Calculated properties

| formula | space group | case | theory | remark | formation energy per atom [eV per atom] |
|---|---|---|---|---|---|
| V2CAs2 | R-3m | - | HSE06+D3(BJ) | doubtful: it includes the strain energy of another functional's geometry | -0.43 |
| Zr4AlN2 | Cmcm | - | r2SCAN+D3(BJ) | - | -1.34 |
| PtSe2Br2 | C2/m | - | rVV10 | - | -0.46 |
| SiSbSe3 | R-3 | - | PET-OMat-S+D3(BJ) (machine-learned potential) | - | -0.33 |
| Cr12SnSi3 | Fm-3 | - | MACE-MPA-0 (machine-learned potential) | - | -0.15 |
| Ag3VTe4 | P-43m | - | DFT (PBEsol) | - | -0.10 |
| Rb2MnHgCl6 | Fm-3m | - | DFT (r2SCAN) | not the ground state | -1.65 |
| SrMg2Sb2O8 | P-3 | - | hybrid DFT (HSE06) | - | -2.04 |
| BaSr5ZrO8 | Immm | - | SevenNet-l3i5 (machine-learned potential) | - | -2.84 |
| BaCu2InS4 | I-42m | - | N12 | - | -0.69 |
| HfZrTi2Fe4Ir4Ga4 | I-42m | - | DFT (r2SCAN) | - | -0.58 |
| Sc4Pt3Ga | R-3m | - | DFT (r2SCAN) | - | -1.17 |
| CoAgCu | C2/m | - | DFT (r2SCAN) | - | 0.23 |
| Zr5TiPt4Ni2 | Pm | - | DFT (PBEsol) | - | -0.85 |
| La4PdPSe2 | P2/m | - | MS1 | - | -1.62 |
| Rb3RhH6 | Fm-3m | - | PET-OMat-S+D3(BJ) (machine-learned potential) | - | -0.36 |
| ScTaO4 | Pmn2_1 | - | DFT (r2SCAN) | - | -3.34 |
| Fe5PtPd4 | P4/mmm | - | PET-OMat-S (machine-learned potential) | - | -0.10 |
| Co4Pd3 | P3m1 | - | DFT (PBEsol) | - | 0.10 |
| Ca4HfNb3N8 | R-3m | - | DFT (r2SCAN) | - | -1.48 |
| La2PtSn2 | C2/m | - | BEEF-vdW | doubtful: it includes the strain energy of another functional's geometry | -0.91 |
| Zr3InC | Pm-3m | - | DFT (LDA) | - | -0.62 |
| Hf2CN | P4/nmm | - | PET-OMAD-S (machine-learned potential) | - | -1.53 |
| In5AsSb4 | R-3m | - | hybrid DFT (HSE06) | doubtful: it includes the strain energy of another functional's geometry | -0.01 |
| KRuO4 | I4_1/a | - | hybrid DFT (HSE06) | doubtful: it includes the strain energy of another functional's geometry | -1.01 |
| Cs2WOCl5 | I4mm | - | AM05 | doubtful: it includes the strain energy of another functional's geometry | -1.83 |
| Ca2Pd3 | Cmce | - | hybrid DFT (HSE06) | doubtful: it includes the strain energy of another functional's geometry | -0.78 |
| Ta4VS8 | Cm | - | DFT (r2SCAN) | - | -1.17 |
| ScZrPSe | R3m | - | PET-OMat-S (machine-learned potential) | - | -1.47 |
| Na4Cd4AsP3 | P-43m | - | PET-MAD-S 1.6 (machine-learned potential) | - | -0.45 |
| ZrTeSe4 | P2/m | ultrathin sheet, 1 layer | DFT (r2SCAN) | doubtful: it includes the strain energy of another functional's geometry | -0.75 |
| CaLa2Pt2PdSn3 | Amm2 | - | hybrid DFT (HSE06) | doubtful: it includes the strain energy of another functional's geometry | -1.11 |